Calculated properties

Crystal, Space group, Case, Functional, Remark, Result, measured
NbV7Pd, Imm2, -, r2SCAN meta-GGA, -, density of states within about 0.4 eV of the Fermi level 1.031 states/eV per atom; energy of mixing from Nb8Pd and V8Pd in the I4/mmm structure 16.40 meV/atom, -
Zr4Co7Ge6, Im-3m, "iron replacing cobalt (6-fold site), 1 in every 14 substituted", r²SCAN+SOC, -, density of states within about 0.4 eV of the Fermi level 0.471 states/eV per atom, -
Sc4RhPdGa2, R-3m, "neutral gallium on the scandium site (next to 4 Ga, 1 Pd and 3 Rh), cell size N_atoms = 32", HSE06 hybrid DFT, -, density of states within about 0.4 eV of the Fermi level 0.461 states/eV per atom, -
FeCo3Ni2(11-20) slab, P3m1, 3.7 Å thick film, HSE06 hybrid DFT, doubtful, work function 4.07 eV, -
GaAs, P42/mnm, "(100) surface, 13.8 Å film", PBEsol+D3(BJ), -, electron affinity 4.18 eV, "GaAs (F-43m): electron affinity = 4 eV (single crystal, (100) face, photoemission yield spectroscopy)"
La4NP2Bi, Cmcm, "neutral lanthanum vacancy (next to 2 N), pure-element reservoirs, 32-atom supercell", r2SCAN meta-GGA, -, formation energy 6.21 eV, -
Sr2AgAl(010) slab, P21/m, 11.6 Å thick film, r²SCAN+SOC, -, density of states within about 0.2 eV of the Fermi level 0.640 states/eV per atom, -
TiIrSi, Pnma, -, r²SCAN+D3(BJ), -, density of states within about 0.4 eV of the Fermi level 0.608 states/eV per atom, -